Computed values

compound; case; theory; remark; result
CH3N(CH)CH3* → CH3N(C)CH3* + H* on Al/Rh-terminated RhAl(110); -; rev-vdW-DF2; this method missed its lab check; activation barrier from the adsorbed reactant 0.45 eV
surface reaction SiI2CH2CHCH2* → SiICH2CHCH2* + I* on the Ni-terminated δ-Ni2Si(100) surface (axes b < a < c); -; r2SCAN+rVV10//rev-vdW-DF2; the same calculation in rev-vdW-DF2 missed its lab check; activation barrier from the adsorbed reactant 0.01 eV
HCN* → CN* + H* on N/Ti-terminated TiN(100); -; optB88-vdW//rev-vdW-DF2; the same calculation in rev-vdW-DF2 missed its lab check; "activation barrier from the adsorbed reactant 0.84 eV; energy of the transition state relative to the gas-phase reactant 0.12 eV"
the reaction N(CH3)2* → CH3NCH2* + H* on Si-terminated C54-TiSi2(111) precovered with 8.8 Si per nm²; 1.36 nm² cell; rev-vdW-DF2; this method missed its lab check on clean surfaces' barriers; "activation barrier from the adsorbed reactant 1.40 eV; reverse activation barrier from the separately adsorbed products 1.04 eV; energy of the transition state less that on the clean surface, both relative to the gas 0.33 eV"